monoclinic ordered SrMo0.5W0.5O3 (C2/m, #12) / r2SCAN / near-Fermi-level density of states (DOS, window half-width ≈ 0.4 eV): 0.358 states/eV per atom
alpha-tin, niobium on a lattice site, 1 in 32 / TM (remark: doubtful: it includes the strain energy of another functional's geometry) / energy of substitution: 3.50 eV
TaNb11, (001) film, about 15 Å thick, with Cr for the outermost Nb / r2SCAN / total magnetic moment per atom: 0.53 μB per atom
ZrTa5Ir2 (P-4m2) / r2SCAN / atomic volume: 17.4 A^3/atom